CdZn₂STe₂ (I4̄m2), (100) surface, slab thickness = 8.4 Å by HISS -> ionization potential 5.91 eV
Cu₂HgGeSTe₃ (Cm), (010) surface, slab thickness = 8.5 Å by HSE -> ionization potential 5.57 eV